Simulation summary

Within r2SCAN+rVV10, S-covered Ru(0001) at a coverage of 15.9 S atoms/nm², starting from the clean surface (cell area 0.76 nm²) (remark: a rebuilt layer, which a real surface needn't reach; this method missed its lab check on level shifts) is found to have an electronic work function of 5.09 eV and a work function change relative to the unmodified surface of 0.01 eV.

Within RPBE//r2SCAN+rVV10, S-covered Mo(100) at a coverage of 2.5 S atoms/nm², starting from the clean surface (cell area 0.79 nm²) (remark: r2SCAN+rVV10 missed its lab check on level shifts; r2SCAN+rVV10's magnetism here may be an artefact) is found to have an electronic work function of 3.86 eV and a work function change relative to the unmodified surface of -0.05 eV.